DFT results

A surface Ir atom (bonded to H and 9 Ir, and to Si of the adsorbate; 0.2 Å above the adsorbate-free surface's top heavy atom) beside reacted SiH(NMe2)3 (split into C6H18N3Si (on Ir) and H (on Ir)) on Ir(111) (clean surface) (0.98 nm⁻² coverage) was studied in PBEsol ΔSCF on r2SCAN+rVV10 geometries (remark: its lab check passed, but had no case like this; other products may be lower), where its core-level Ir 4f7/2 binding energy (from the Fermi level, calibrated to one measured line) equals 60.52 eV and its core-level Ir 4f7/2 binding-energy shift (relative to the substrate's own line) equals -0.29 eV.